| Formula | Symmetry | Case | Functional | Result |
|---|---|---|---|---|
| CePO4 | P21/c | - | r2SCAN+U | magnetisation 0.15 T |
| VNi$_4$Ir | Cmcm, #63 | - | r2SCAN meta-GGA | formation energy -0.15 eV/atom |
| Y4SeS3 | P63/mmc | - | r2SCAN meta-GGA | mean Bader basin volume (Y) 15.5 Å³; mean Bader basin volume (Se) 31.6 Å³; mean Bader basin volume (S) 27.1 Å³ |
| Ba$_8$SrCa$_3$W$_4$O$_{24}$ | P$\bar{1}$, #2 | - | r2SCAN shifted to the HSE06 gap | onset of direct absorption at 1 per μm 4.74 eV; calculated onset above band gap 0.38 eV; onset of direct absorption at 10 per μm 4.90 eV; direct absorption at 589 nm 0.00 per μm; efficiency of an ideal solar cell 0.5 μm thick by direct absorption 0.0 % |
| BaBi(BF4)F6 | Pnma | - | r2SCAN meta-GGA | field gradient Vzz (Ba) -3.36 ×10²¹ V/m²; field gradient's asymmetry (Ba) 0.48; quadrupole coupling size (Ba) 19.1 MHz; highest NQR line (Ba) 9.93 MHz; field gradient Vzz (Bi) -2.45 ×10²¹ V/m²; field gradient's asymmetry (Bi) 0.79 |
| Cs$_2$Mn(SeO$_4$)$_2$·6H$_2$O Tutton's salt | - | - | r2SCAN+U | field gradient Vzz (Cs) 3.32 ×10²¹ V/m²; field gradient's asymmetry (Cs) 0.46; quadrupole coupling size (Cs) 0.275 MHz; highest NQR line (Cs) 0.058 MHz; field gradient Vzz (Mn) -2.40 ×10²¹ V/m²; field gradient's asymmetry (Mn) 0.54 |
| NaLi$_2$SbCl$_6$ | R3, #146 | - | r2SCAN meta-GGA | mean Bader basin volume (Na) 9.6 Å³; mean Bader basin volume (Li) 3.8 Å³; mean Bader basin volume (Sb) 19.4 Å³; mean Bader basin volume (Cl) 32.5 Å³ |
| Ca$_6$Sb$_2$AsP | P2$_1$/c, #14 | 121Sb Mössbauer spectrum | r2SCAN+rVV10 | isomer shift against InSb (Sb) 1.31 mm/s; quadrupole coupling (Sb) 2.13 mm/s; field gradient Vzz (Sb) -4.86 ×10²¹ V/m²; field gradient's asymmetry (Sb) 0.41 |
| La$_2$HfPt$_3$Ge$_4$ | P$\bar{4}$m2, #115 | - | r2SCAN meta-GGA | electrons per atom (filled shells, La 5d) 2.1; band centre from the Fermi level (filled shells, La 5d) -2.76 eV; electrons per atom (filled shells, La 4f) 0.2; band centre from the Fermi level (filled shells, La 4f) -1.79 eV; electrons per atom (filled shells, Hf 5d) 3.0; band centre from the Fermi level (filled shells, Hf 5d) -2.30 eV |
| Ti$_6$MnAs$_2$ | P$\bar{6}$2m, #189 | - | r2SCAN meta-GGA | reflectance (450 nm) 49 %; reflectance (550 nm) 52 %; reflectance (633 nm) 57 %; reflectance (650 nm) 58 % |
| La2RhPd | Amm2 | - | r2SCAN meta-GGA | resistivity times mean free path along worst axis 19.0 ×10⁻¹⁶ Ω m² |
| InAlP2Se8 | P222 | - | HSE06 hybrid DFT | calculated band gap 2.66 eV |
| Sr$_2$PdAu$_3$Bi$_4$ | P$\bar{4}$m2, #115 | - | r2SCAN+rVV10 | unscreened plasma energy of free electrons 3.49 eV; least unscreened plasma energy over polarisations 2.35 eV; lowest plasmon 11.32 eV; sunlight absorbed by an opaque piece 45 %; daylight through a 10 nm film 28 %; width of hyperbolic range 0.00 eV |
| In$_2$Al | C2/c, #15 | - | r2SCAN meta-GGA | states at the Fermi level per eV per atom of its element (In 5s) 0.13; states at the Fermi level per eV per atom of its element (In 5p) 0.29; states at the Fermi level per eV per atom of its element (Al 3p) 0.25 |
| Mg$_4$Rh$_3$Au | R$\bar{3}$m, #166 | - | r2SCAN meta-GGA | resistivity times mean free path along worst axis 12.0 ×10⁻¹⁶ Ω m² |
| La$_6$PtZn$_5$ | Cmmm, #65 | - | r2SCAN meta-GGA | elastic constant (C44) 23.8 GPa; elastic constant (C55) 29.5 GPa; elastic constant (C66) 17.8 GPa |
| CsKPdH$_2$ | I4mm, #107 | - | r2SCAN meta-GGA | electron mass (in the ab plane) 0.38 m_e; electron mass (along c) 0.63 m_e |
| BaRhOF$_4$ | Pbcm, #57 | - | r2SCAN meta-GGA | net magnetic moment 0.14 μB/atom |
| CaNiGe | P4/nmm | - | r2SCAN meta-GGA | reflectance (450 nm) 36 %; reflectance (550 nm) 50 %; reflectance (633 nm) 46 %; reflectance (650 nm) 46 % |
| CeHTe | P63/mmc | - | r2SCAN meta-GGA | formation energy -1.38 eV/atom |
| Bi3InS6 | Cmc21 | - | r2SCAN+rVV10 shifted to the HSE06 gap | calculated onset above band gap 0.12 eV; onset of direct absorption at 10 per μm 2.40 eV; direct absorption at 589 nm 0.00 per μm; efficiency of an ideal solar cell 0.5 μm thick by direct absorption 16.5 % |
| NaTlO$_2$ | R$\bar{3}$m, #166 | - | r2SCAN shifted to the HSE06 gap | refractive index at long wavelengths 2.14; electronic permittivity 4.57; refractive index at 589 nm 2.29; birefringence at long wavelengths 0.102; birefringence at 589 nm 0.108; onset of direct absorption at 1 per μm 2.56 eV |
| C10H13N3O7 | P21 | - | r2SCAN+rVV10 | electron density of states mass 11 m_e; effective density of conduction states at 300 K 8.6e+20 per cm³; distance to the next conduction band 0.00 eV; hole mass 14 m_e; hole density of states mass 8.4 m_e; effective density of valence states at 300 K 6.1e+20 per cm³ |
| SrN2 | C2/c | - | r2SCAN meta-GGA | mean Bader charge (Sr) 1.51 e; mean Bader charge (N) -0.75 e |